Mg2Rh2Al (space group P4/mbm), (100) surface, 12.6 Å film by HSE06 => electronic DOS in a window of about ±0.2 eV centered on the Fermi energy 0.284 states/eV per atom